Computed values

Crystal; Space group; Functional; Harmonic average of the effective mass of holes over crystal directions [m_0]
VGaO4; Cmcm, No. 63; r2SCAN+D3(BJ); 1.764